Calculated properties

As measured, Ga2S3 (Cc) has a band gap of 3.2 eV. With HSE06@PBE, we obtain for monoclinic Ga2S3 a computed band gap of 2.9 eV.
With r²SCAN, we obtain for RbNiSn3O8 [No. 8] a largest atomic spin magnetic moment of 1.050 μB.